crystal & symmetry & system & theory & maximum local spin moment [μ_B] \\
\hline
trigonal MnTiTe$_4$ & P$\bar{3}$m1 & at 0.5 GPa & HISS & 4.110 \\